r2SCAN gives K3O4Pa in Cmmm an electron DOS effective mass of 9.2 m_0, a conduction-band effective DOS at room temperature of 7e+20 per cm³, a CB1–CB2 separation of 0.28 eV, a mh of 5.0 m_0, a DOS effective mass m*_DOS (holes) of 5.3 m_0 and a VB effective density of states at room temperature of 3.1e+20 per cm³.
r2SCAN predicts that Gd2Ni12P7 in P-6 has an electronic DOS at the Fermi energy of 0.47 per eV per atom.
HSE06 gives BiLaO3 in P21/m a calculated band-gap energy of 4.02 eV.
r2SCAN gives As2HfSc2 in P4/mbm (remark: metallic, and in good metals electrons carry most of the heat) a Pugh's ratio B/G of 1.51, a longitudinal speed of sound of 5.26 km s⁻¹, a S-wave velocity VS of 3.12 km s⁻¹, an average sound velocity of 3.46 km s⁻¹, a Debye temperature TD of 383 K and a glass limit of κ_lat of 0.89 W/m·K.